According to r2SCAN meta-GGA, NTi has a density of states within about 0.2 eV of the Fermi level of 0.407 states/eV per atom and a mean Fermi velocity of 7.312 10⁵ m/s.
At the MACE-MPA-0 (machine-learned potential) level, HfO8Sn3 in Pmmm shows a volume of 12.6 Å³ per atom.